Calculated properties

When a film with its surfaces parallel to the (001) planes of Ta<sub>10</sub>Nb (about 7 Å thick ({510} on the underlying cubic axes)) is calculated with LDA, the E<sub>vac</sub> − E<sub>F</sub> is 4.08 eV.
When a ScPd<sub>5</sub>Ag<sub>2</sub>(100) slab [I4/mmm, tetragonal] (8.0 Å film) is calculated with WC, the E<sub>vac</sub> − E<sub>F</sub> is 4.49 eV.